According to LDA, RbW2O6 (space group No. 227) has an atomic volume of 15.0 Å³/atom.
At the PBEsol level, WMo5 (space group No. 123) shows a lattice parameter along the a axis of 3.135 angstrom and a lattice parameter c of 9.407 angstrom.
According to HSE06@PBE, a neutral Si monovacancy (site 1 of 2) in ordered Ge0.25Si0.75O2 (space group No. 5) (cell size N_atoms = 24) has a calculated maximum gap around the Fermi energy of 2.714 eV, a calculated energy of the lowest unoccupied state relative to the highest occupied state of 2.056 eV, a net spin magnetization integrated over the cell of 4 μ_B and a largest local magnetic moment (spin contribution) of 0.560 μ_B.
According to r2SCAN+rVV10, LaAsI6 (space group No. 146) has an atomic volume of 42.1 Å³/atom.
According to PET-OMat-S (machine-learned potential), SnGeSi4 (space group No. 156) has a VRH shear modulus G of 45.41 GPa, a Young's modulus (Voigt–Reuss–Hill average) of 111.6 GPa, a second-order elastic constant C11 of 133.4 GPa, a second-order elastic constant C12 of 37.19 GPa, a second-order elastic constant C13 of 32.24 GPa and a second-order elastic constant C33 of 147.4 GPa.
In the lab, Ga0.2Al0.8Sb (alloy, F-43m) shows a band gap of 1.49 eV (300 K, cast ingot, p-type 8.6e17 to 2.8e18 cm-3, optical). According to PBE0@PBE, the ordered Ga0.2Al0.8Sb(010) surface (space group No. 44) (10.9-Å-thick slab) has a calculated smallest direct gap of 2.423 eV.
According to HSE06@PBE, a nanosheet of BiSb3Se2Te4 (space group No. 8) (2 ML) (remark: doubtful) has an ionization potential of 4.86 eV.
Experiment gives bulk AlP (F-43m) a smallest direct gap of 3.62 eV. According to PBE, the wurtzite AlP(10-10) surface (16.8-Å-thick slab) has a calculated smallest direct gap of 1.939 eV.